[DFT-r2SCAN] Pt₄Pd₅Mg₄ (No. 87): N(E_F) = 0.52 per eV per atom